Calculated properties

[vdW-DF-cx] Mn3Ta2O8 (space group #88): calculated band gap = 1.61 eV